Relaxed structures from a DFT study of In on Zn's site at the Se core of the 30° Shockley partial in ZnSe (F-43m)

They can include metastable forms and reference structures, such as a clean host or a free molecule. Learned potentials proposed many of the starting structures, and made any amorphous part.

The defect in the dipole's cell (InSe288Zn287, charge -1), relaxed in r2SCAN:
576
Lattice="21.4935 -19.6491 0.9503 20.2659 19.6491 -1.1305 0 0 16.0278" pbc="T T T"
Se 11.006 9.364 -0.535
Zn 27.234 10.249 -0.522
Se 27.231 12.678 -0.485
Se 15.691 6.104 -0.377
Zn 24.956 6.97 -0.412
Se 17.987 9.38 -0.377
Se 24.933 9.411 -0.43
Zn 13.33 10.177 -0.436
Zn 20.299 10.206 -0.375
Se 13.356 12.648 -0.434
Se 20.308 12.659 -0.354
Zn 15.683 13.459 -0.363
Zn 22.621 13.493 -0.385
Zn 22.728 3.684 -0.268
Se 22.663 6.13 -0.349
Zn 18.004 6.924 -0.344
Se 22.651 15.942 -0.317
Zn 18.068 16.757 -0.269
Se 25.244 -0.424 -0.071
Zn 13.648 0.349 -0.056
Zn 20.617 0.406 -0.086
Zn 27.496 0.459 -0.091
Se 16.163 -3.693 0.141
Zn 18.455 -2.869 0.079
Zn 25.428 -2.883 0.119
Se 27.864 -6.953 0.248
Se 30.204 -3.635 0.234
Se 13.919 -6.972 0.332
Zn 30.188 -6.132 0.327
Zn 11.53 -2.869 0.279
Zn 9.286 -6.176 0.543
Se 9.267 -3.764 0.6
Zn 32.556 -2.919 0.573
Se 37.231 -3.726 0.66
Zn 4.701 -2.862 0.756
Se 39.688 -0.429 0.806
Se 4.774 -0.412 0.874
Se 32.771 -0.423 0.851
Zn 37.407 0.411 0.854
Zn 2.513 0.431 0.96
Se 37.58 2.862 1.056
Zn 5.111 3.677 1.193
Zn 33.08 3.793 1.2
Se 33.064 6.212 1.27
Zn 30.742 0.667 1.4
Se 9.896 2.767 1.442
Zn 7.515 6.899 1.397
Se 30.753 3.037 1.451
Se 12.186 6.082 1.543
Zn 28.41 7.029 1.458
Se 28.405 9.455 1.47
Zn 26.079 13.503 1.531
Zn 12.216 3.607 1.606
Se 26.129 6.161 1.588
Zn 14.505 6.904 1.615
Se 14.502 9.37 1.575
Se 21.466 9.395 1.626
Zn 16.82 10.189 1.624
Zn 23.771 10.227 1.58
Se 16.841 12.65 1.641
Se 23.77 12.67 1.607
Se 16.958 2.85 1.726
Se 23.898 2.858 1.744
Zn 19.258 3.67 1.746
Zn 26.164 3.723 1.662
Se 19.188 6.122 1.665
Zn 21.492 6.946 1.653
Zn 19.16 13.477 1.655
Se 19.209 15.933 1.726
Zn 21.529 16.777 1.703
Zn 10.085 0.282 1.764
Se 14.875 -0.428 1.946
Se 21.784 -0.42 1.932
Se 28.707 -0.412 1.937
Zn 17.151 0.403 1.906
Zn 24.068 0.412 1.916
Se 24.247 -16.767 2.106
Zn 19.634 -15.945 2.132
Se 19.628 -3.684 2.091
Se 26.636 -3.678 2.143
Zn 14.979 -2.871 2.134
Zn 21.931 -2.871 2.08
Se 19.699 -13.494 2.205
Se 26.659 -13.508 2.221
Zn 22.02 -12.671 2.188
Se 22.039 -10.215 2.207
Zn 17.413 -9.392 2.245
Zn 24.361 -9.406 2.225
Se 17.383 -6.949 2.223
Se 24.351 -6.946 2.188
Zn 19.69 -6.134 2.175
Zn 26.675 -6.15 2.235
Zn 28.963 -2.897 2.195
Zn 15.119 -12.645 2.291
Se 29.02 -10.269 2.315
Se 15.102 -10.211 2.327
Se 31.355 -6.963 2.35
Zn 12.745 -6.146 2.332
Se 12.701 -3.717 2.268
Zn 31.339 -9.445 2.403
Zn 10.458 -9.397 2.482
Se 10.444 -6.971 2.532
Zn 33.69 -6.184 2.515
Se 33.737 -3.708 2.579
Zn 8.122 -2.849 2.6
Se 5.821 -3.716 2.732
Zn 36.085 -2.906 2.668
Se 36.237 -0.438 2.845
Zn 6.019 0.41 2.841
Zn 40.848 0.419 2.821
Zn 33.986 0.456 2.875
Se 8.193 -0.503 2.999
Se 1.37 -0.413 2.956
Zn 36.472 3.713 3.072
Se 6.281 2.861 3.191
Se 34.151 2.888 3.182
Zn 31.908 7.024 3.292
Zn 8.673 3.556 3.4
Se 8.676 6.057 3.413
Se 29.588 6.239 3.449
Zn 29.556 3.826 3.47
Zn 10.996 6.894 3.526
Se 11.008 9.373 3.472
Zn 27.238 10.262 3.485
Se 27.236 12.693 3.522
Se 13.456 2.831 3.644
Se 15.7 6.115 3.63
Zn 24.958 6.977 3.595
Se 17.994 9.387 3.63
Se 24.938 9.418 3.577
Zn 13.333 10.182 3.57
Zn 20.306 10.213 3.632
Se 13.359 12.652 3.573
Zn 15.686 13.462 3.645
Zn 22.631 13.503 3.62
Se 27.334 2.891 3.67
Zn 15.76 3.657 3.711
Zn 22.729 3.687 3.74
Se 22.665 6.134 3.658
Zn 18.012 6.931 3.663
Se 20.318 12.666 3.653
Se 22.671 15.953 3.691
Zn 18.072 16.759 3.738
Se 20.44 2.855 3.763
Se 11.466 -0.468 3.875
Se 18.321 -0.417 3.928
Se 25.245 -0.424 3.936
Zn 13.709 0.381 3.943
Zn 20.608 0.407 3.918
Zn 27.497 0.46 3.916
Se 20.767 -16.776 4.126
Zn 23.098 -15.945 4.112
Se 16.154 -3.687 4.14
Se 23.117 -3.683 4.097
Zn 18.448 -2.865 4.083
Zn 25.43 -2.882 4.126
Se 23.17 -13.488 4.187
Zn 18.562 -12.666 4.217
Zn 25.501 -12.68 4.217
Se 18.566 -10.218 4.242
Se 25.527 -10.217 4.232
Zn 20.881 -9.401 4.211
Se 20.86 -6.948 4.181
Zn 16.214 -6.13 4.226
Zn 23.175 -6.14 4.183
Se 30.204 -3.633 4.241
Se 16.246 -13.493 4.281
Zn 13.94 -9.392 4.337
Zn 27.858 -9.422 4.299
Se 13.913 -6.958 4.328
Se 27.863 -6.946 4.252
Zn 30.189 -6.13 4.333
Zn 11.534 -2.872 4.273
Se 11.625 -10.198 4.469
Zn 9.286 -6.138 4.552
Se 9.259 -3.721 4.606
Zn 32.556 -2.917 4.58
Se 37.234 -3.723 4.667
Zn 4.723 -2.84 4.753
Se 39.692 -0.428 4.815
Se 4.818 -0.389 4.866
Se 32.771 -0.422 4.857
Zn 37.41 0.412 4.862
Zn 2.545 0.43 4.962
Se 37.582 2.862 5.063
Zn 5.105 3.692 5.176
Zn 33.08 3.793 5.206
Se 33.065 6.212 5.276
Zn 30.742 0.667 5.408
Se 9.901 2.791 5.449
Zn 7.505 6.927 5.379
Se 30.753 3.038 5.457
Se 12.19 6.093 5.548
Zn 28.411 7.034 5.465
Se 28.406 9.461 5.476
Zn 26.09 13.522 5.535
Zn 12.22 3.621 5.603
Se 26.131 6.164 5.595
Zn 14.509 6.91 5.621
Se 14.505 9.375 5.582
Se 21.471 9.401 5.633
Zn 16.824 10.193 5.631
Zn 23.777 10.237 5.587
Se 16.846 12.654 5.647
Se 23.781 12.683 5.614
Se 16.96 2.853 5.735
Zn 26.164 3.725 5.669
Se 19.191 6.125 5.674
Zn 21.495 6.951 5.66
Zn 19.165 13.48 5.661
Se 19.216 15.937 5.732
Zn 21.538 16.781 5.706
Zn 10.187 0.322 5.754
Se 23.899 2.859 5.752
Zn 19.26 3.673 5.754
Se 21.783 -0.419 5.935
Se 28.707 -0.411 5.944
Zn 17.153 0.405 5.918
Zn 24.067 0.413 5.921
Se 14.876 -0.422 5.966
Se 24.248 -16.763 6.109
Zn 19.636 -15.946 6.138
Se 19.627 -3.683 6.093
Zn 14.983 -2.867 6.138
Zn 21.93 -2.871 6.086
Se 19.701 -13.494 6.213
Se 26.655 -13.495 6.222
Zn 22.022 -12.671 6.194
Se 22.04 -10.215 6.215
Zn 17.415 -9.392 6.25
Zn 24.362 -9.407 6.231
Se 17.384 -6.948 6.225
Se 24.352 -6.946 6.195
Zn 19.691 -6.133 6.179
Zn 26.675 -6.149 6.243
Se 26.636 -3.677 6.151
Zn 28.963 -2.896 6.202
Zn 15.121 -12.645 6.295
Se 15.104 -10.211 6.326
Se 29.017 -10.248 6.316
Zn 12.748 -6.139 6.336
Se 12.703 -3.709 6.269
Zn 31.342 -9.44 6.41
Se 31.356 -6.958 6.357
Zn 10.458 -9.388 6.487
Se 10.445 -6.96 6.534
Zn 33.692 -6.182 6.522
Se 33.738 -3.706 6.586
Zn 8.157 -2.851 6.645
Se 5.843 -3.687 6.74
Zn 36.085 -2.905 6.674
Zn 40.858 0.419 6.825
Se 36.236 -0.437 6.85
Zn 5.965 0.459 6.869
Zn 33.986 0.457 6.882
Se 1.385 -0.409 6.957
Se 8.198 -0.429 6.962
Zn 36.472 3.715 7.079
Se 6.268 2.894 7.19
Se 34.151 2.888 7.188
Zn 31.907 7.023 7.296
Zn 8.654 3.642 7.369
Se 8.664 6.112 7.402
Zn 29.556 3.826 7.476
Se 29.587 6.239 7.454
Zn 11.001 6.897 7.533
Se 11.01 9.376 7.48
Zn 27.238 10.265 7.49
Se 27.237 12.699 7.528
Se 13.453 2.835 7.646
Se 15.696 6.114 7.638
Zn 24.959 6.979 7.602
Se 17.993 9.387 7.638
Se 24.939 9.421 7.584
Zn 13.334 10.183 7.578
Zn 20.306 10.213 7.638
Se 13.36 12.653 7.58
Zn 22.632 13.504 7.627
Se 27.333 2.89 7.677
Zn 15.761 3.658 7.719
Zn 22.73 3.688 7.747
Se 22.666 6.136 7.666
Zn 18.01 6.931 7.67
Se 20.319 12.667 7.66
Zn 15.686 13.462 7.651
Se 22.673 15.954 7.698
Zn 18.071 16.759 7.741
Se 20.441 2.855 7.771
Se 11.456 -0.459 7.888
Se 18.33 -0.419 7.932
Se 25.244 -0.424 7.942
Zn 20.614 0.408 7.924
Zn 27.495 0.46 7.923
Zn 13.701 0.399 7.964
Se 20.769 -16.776 8.133
Zn 23.099 -15.944 8.116
Se 16.16 -3.691 8.14
Se 23.115 -3.683 8.103
Zn 18.453 -2.867 8.087
Zn 25.428 -2.883 8.134
Se 23.171 -13.488 8.195
Zn 18.562 -12.665 8.224
Zn 25.502 -12.679 8.225
Se 18.566 -10.216 8.249
Se 25.527 -10.216 8.241
Zn 20.881 -9.4 8.218
Se 20.859 -6.947 8.187
Zn 16.218 -6.134 8.229
Zn 23.174 -6.141 8.191
Se 30.204 -3.631 8.249
Se 16.245 -13.49 8.287
Zn 13.943 -9.403 8.338
Zn 27.857 -9.419 8.309
Se 13.92 -6.97 8.322
Se 27.863 -6.944 8.261
Zn 30.189 -6.128 8.341
Zn 11.546 -2.862 8.282
Se 11.625 -10.199 8.471
Zn 9.288 -6.143 8.556
Se 9.273 -3.716 8.631
Zn 32.556 -2.917 8.587
Se 37.234 -3.723 8.673
Zn 4.725 -2.845 8.761
Se 39.69 -0.428 8.815
Se 4.825 -0.391 8.887
Se 32.771 -0.422 8.864
Zn 37.409 0.413 8.866
Zn 2.545 0.43 8.972
Zn 9.447 0.321 9.057
Se 37.582 2.863 9.07
Zn 5.096 3.693 9.19
Zn 33.08 3.793 9.213
Se 33.065 6.212 9.282
Zn 30.741 0.667 9.413
Se 9.816 2.783 9.383
Zn 7.502 6.93 9.396
Se 30.753 3.037 9.463
Zn 28.41 7.03 9.47
Se 28.405 9.457 9.48
Zn 26.086 13.514 9.545
Zn 12.18 3.557 9.6
Se 12.169 6.048 9.553
Se 26.129 6.162 9.601
Zn 14.488 6.888 9.628
Se 14.496 9.358 9.589
Se 21.468 9.398 9.64
Zn 16.815 10.183 9.637
Zn 23.774 10.233 9.594
Se 23.777 12.678 9.622
Se 16.958 2.848 9.741
Zn 26.164 3.724 9.675
Se 19.188 6.122 9.68
Zn 21.492 6.948 9.667
Se 16.84 12.645 9.654
Zn 19.159 13.475 9.667
Se 19.208 15.932 9.736
Zn 21.528 16.777 9.71
Se 23.898 2.858 9.758
Zn 19.258 3.671 9.762
Se 21.782 -0.42 9.944
Zn 17.161 0.399 9.92
Zn 24.066 0.411 9.929
Se 14.887 -0.432 9.964
Se 28.706 -0.412 9.951
Se 24.244 -16.765 10.118
Zn 19.637 -15.945 10.145
Se 19.625 -3.683 10.101
Zn 14.989 -2.879 10.139
Zn 21.929 -2.872 10.093
Se 19.7 -13.493 10.22
Se 26.654 -13.496 10.235
Zn 22.022 -12.671 10.201
Se 22.04 -10.216 10.222
Zn 24.362 -9.407 10.24
Se 17.381 -6.948 10.233
Se 24.352 -6.947 10.203
Zn 19.689 -6.133 10.187
Se 26.636 -3.679 10.159
Zn 28.963 -2.897 10.21
Zn 15.12 -12.644 10.302
Se 15.102 -10.21 10.335
Se 29.016 -10.246 10.328
Zn 17.413 -9.392 10.257
Zn 12.758 -6.171 10.332
Zn 26.675 -6.15 10.252
Se 12.72 -3.748 10.26
Zn 31.341 -9.439 10.418
Se 31.356 -6.958 10.365
Zn 10.457 -9.397 10.49
Se 10.447 -6.97 10.535
Zn 33.691 -6.182 10.529
Se 33.737 -3.706 10.593
Zn 8.153 -2.865 10.669
Zn 36.085 -2.905 10.68
Se 5.839 -3.696 10.75
Zn 40.846 0.42 10.828
Se 36.236 -0.437 10.856
Zn 5.976 0.412 10.915
Zn 33.986 0.457 10.889
Se 1.37 -0.413 10.955
Se 8.224 -0.445 10.994
Zn 36.472 3.715 11.085
Se 6.243 2.864 11.205
Se 34.15 2.888 11.195
Zn 8.605 3.61 11.332
Zn 31.907 7.02 11.303
Se 8.662 6.083 11.412
Zn 29.555 3.824 11.483
Se 29.587 6.237 11.461
Zn 10.998 6.886 11.532
Se 11.007 9.365 11.485
Zn 27.236 10.253 11.497
Se 27.232 12.685 11.535
Se 13.434 2.795 11.649
Se 15.686 6.1 11.643
Zn 24.957 6.973 11.608
Se 17.985 9.378 11.644
Se 24.935 9.414 11.59
Zn 13.33 10.177 11.583
Zn 20.298 10.205 11.644
Se 13.357 12.648 11.586
Zn 22.621 13.493 11.633
Se 27.333 2.889 11.683
Zn 15.743 3.641 11.72
Se 22.663 6.131 11.672
Zn 18 6.921 11.675
Se 20.309 12.658 11.666
Zn 15.683 13.459 11.657
Se 22.652 15.943 11.702
Zn 18.068 16.758 11.748
Se 11.565 -0.617 11.76
Se 20.439 2.852 11.777
Zn 22.728 3.684 11.754
Se 18.324 -0.419 11.945
Se 25.244 -0.425 11.949
Zn 20.611 0.405 11.933
Zn 27.496 0.459 11.93
Zn 13.738 0.357 11.993
Se 20.768 -16.776 12.141
Zn 23.098 -15.944 12.127
Se 23.114 -3.684 12.11
Zn 18.451 -2.867 12.097
Zn 25.428 -2.884 12.141
Se 23.17 -13.489 12.203
Zn 18.561 -12.666 12.231
Zn 25.501 -12.681 12.238
Zn 20.88 -9.401 12.225
Se 20.858 -6.948 12.194
Zn 16.214 -6.135 12.239
Zn 23.173 -6.141 12.198
Se 16.157 -3.691 12.152
Se 16.244 -13.49 12.294
Se 18.564 -10.217 12.256
Se 25.527 -10.219 12.251
Zn 13.941 -9.401 12.349
Zn 27.859 -9.425 12.324
Se 13.915 -6.968 12.34
Se 27.863 -6.949 12.271
Zn 30.188 -6.13 12.349
Se 30.204 -3.633 12.256
Zn 11.606 -2.959 12.323
Se 11.625 -10.203 12.477
Zn 9.286 -6.171 12.562
Se 9.288 -3.746 12.633
Zn 32.556 -2.918 12.594
Se 37.231 -3.726 12.68
Zn 4.702 -2.868 12.769
Se 39.688 -0.429 12.822
Se 4.772 -0.414 12.884
Se 32.771 -0.423 12.871
Zn 37.407 0.412 12.873
Zn 2.507 0.433 12.974
Se 37.58 2.863 13.077
Zn 5.1 3.687 13.217
Zn 33.079 3.793 13.22
Se 33.063 6.212 13.29
In 9.78 0.217 13.369
Zn 30.742 0.666 13.422
Se 9.853 2.868 13.408
Zn 7.509 6.901 13.419
Se 30.752 3.037 13.471
Zn 28.41 7.026 13.478
Se 28.404 9.452 13.488
Zn 12.255 3.599 13.626
Se 12.177 6.071 13.56
Se 26.128 6.159 13.608
Zn 14.5 6.898 13.636
Se 14.498 9.364 13.596
Se 21.46 9.39 13.646
Zn 16.817 10.185 13.645
Zn 23.766 10.218 13.601
Se 23.76 12.661 13.628
Zn 26.07 13.48 13.555
Se 16.952 2.847 13.745
Zn 26.164 3.721 13.682
Se 19.183 6.118 13.686
Zn 21.488 6.941 13.673
Se 16.838 12.646 13.661
Zn 19.157 13.474 13.675
Se 19.203 15.931 13.744
Zn 21.523 16.775 13.721
Se 23.898 2.856 13.765
Zn 19.254 3.667 13.766
Zn 17.163 0.402 13.941
Zn 24.067 0.41 13.935
Se 14.892 -0.437 14.002
Se 21.783 -0.421 13.95
Se 28.706 -0.413 13.958
Se 24.242 -16.767 14.129
Se 19.625 -3.684 14.109
Zn 21.929 -2.872 14.1
Zn 19.634 -15.945 14.153
Se 19.699 -13.493 14.227
Se 26.655 -13.504 14.245
Zn 22.021 -12.671 14.21
Se 22.038 -10.216 14.229
Zn 24.361 -9.408 14.248
Se 17.381 -6.948 14.242
Se 24.351 -6.947 14.21
Zn 19.688 -6.134 14.194
Se 26.635 -3.679 14.166
Zn 14.997 -2.881 14.159
Zn 28.962 -2.898 14.217
Zn 15.119 -12.645 14.31
Se 29.019 -10.268 14.338
Se 15.1 -10.21 14.345
Zn 17.412 -9.393 14.265
Zn 26.674 -6.151 14.26
Se 12.73 -3.751 14.325
Zn 31.339 -9.448 14.425
Se 31.355 -6.965 14.371
Zn 12.756 -6.176 14.362
Zn 10.457 -9.406 14.498
Se 10.447 -6.981 14.544
Zn 33.69 -6.186 14.535
Se 33.737 -3.709 14.6
Zn 8.104 -2.94 14.65
Zn 36.084 -2.907 14.688
Se 5.796 -3.737 14.755
Zn 40.842 0.419 14.838
Se 36.236 -0.438 14.864
Zn 5.92 0.402 14.888
Zn 33.986 0.456 14.896
Se 1.363 -0.415 14.969
Se 8.097 -0.562 15.103
Zn 36.471 3.714 15.093
Se 6.265 2.843 15.214
Se 34.15 2.888 15.203
Zn 31.907 7.02 15.312
Se 8.671 6.047 15.434
Zn 8.646 3.552 15.456
Zn 29.555 3.824 15.49
Se 29.586 6.237 15.469
Zn 10.996 6.883 15.551
Se 13.443 2.811 15.669
Se 27.333 2.889 15.691
Zn 15.751 3.644 15.731
Se 20.438 2.853 15.782
Se 11.402 -0.484 15.9
Se 18.333 -0.421 15.955
Se 20.765 -16.777 16.148
Zn 23.096 -15.945 16.138
Se 23.114 -3.683 16.117
Se 23.17 -13.489 16.21
Zn 18.56 -12.665 16.238
Zn 25.502 -12.683 16.247
Zn 20.879 -9.4 16.232
Se 20.857 -6.947 16.202
Zn 16.217 -6.135 16.249
Zn 23.172 -6.14 16.204
Se 16.243 -13.49 16.302
Se 18.564 -10.217 16.264
Se 25.527 -10.22 16.256
Zn 27.861 -9.431 16.328
Zn 13.941 -9.404 16.362
Se 11.624 -10.202 16.489
